First-principles data

Li_Mg in MgAg2 (#71) (1-in-9 replacement) was studied in DFT-LDA, where its substitution energy E_sub equals 0.08 eV.
Within MACE-MPA-0 (machine-learned potential), Te_Se in HfSSe (#187) (1-in-8 replacement) (remark: doubtful: it includes the strain energy of another functional's geometry) is found to have a substitution energy E_sub of 0.80 eV.
Within r2SCAN meta-GGA, As_Se (site 2 of 3) in Pb4SnSe5 (#166) (1-in-20 replacement) (remark: doubtful: it includes the strain energy of another functional's geometry) is found to have a substitution energy E_sub of 1.52 eV.
Br_Se in Cu2ZnSnSe4 (#121) (1-in-16 replacement) was studied in DFT (PBEsol), where its substitution energy E_sub equals 0.25 eV.